First-principles data

With DFT-PBEsol, we obtain for tetragonal HfTi2In (P4/mmm) a density of states within about 0.2 eV of the Fermi level of 0.977 states/eV per atom, a shear modulus (Hill average) of 63.01 GPa, a Young's modulus (Hill average) of 159.8 GPa, an elastic constant C11 of 172.6 GPa, an elastic constant C12 of 91.06 GPa and an elastic constant C13 of 87.09 GPa. With DFT-PBEsol, we obtain for tetragonal Zr3Si (I4/mmm) a density of states within about 0.2 eV of the Fermi level of 1.023 states/eV per atom, a mean Fermi velocity of 3.100 10⁵ m/s, a Drude plasma energy (mean over directions) of 4.355 eV, a Drude plasma energy (in the basal plane) of 4.635 eV, a Drude plasma energy (along c) of 3.733 eV and a resistivity times mean free path, ρλ (mean over directions) of 11.06 10⁻¹⁶ Ω m². Calculations on Ga2PSb (R3m) (-2.4% uniaxial strain along [0001]) with DFT-r2SCAN yield a density of states within about 0.2 eV of the Fermi level of 0.019 states/eV per atom, an energy relative to the unstrained cell of 5.938 meV/atom and a uniaxial stress, positive in tension of -3.243 GPa. Calculations on TiCuB (P-3m1) (on the lattice of TiAuB) with mBEEF yield a density of states within about 0.2 eV of the Fermi level of 0.568 states/eV per atom.